formula & case & theory & remark & calculated band gap (counting any defect levels) [eV] \\
\hline
(La, Al)-codoped Pbcn HfO2 with 3.12% La and 3.12% Al on the cation sublattice and 1.56% compensating vacancies on the O sublattice & cell and ions relaxed to zero stress, single Hf30LaAlO63 SQS cell & DFT-PBEsol & not checked against measurements & 3.5 \\